PdNi3 (space group Imm2), no spin by r2SCAN (remark: doubtful: it includes the strain energy of another functional's geometry) => relative energy E_rel (FM-initialized state taken as zero) 133.3 meV per Ni atom
tetragonal Pt2NiZn (space group I4/mmm), (110)-layered antiferromagnetic order by OFR2 (remark: doubtful: it includes the strain energy of another functional's geometry) => relative energy E_rel (FM-initialized state taken as zero) -2.62 meV per Ni atom